First-principles data

At the r2SCAN level, SrCaIn2Al2Te5Se3 (P1) shows a SrCaIn2Al2Te8–SrCaIn2Al2Se8 mixing energy (P422 endmembers as reference) of 16.59 meV per atom.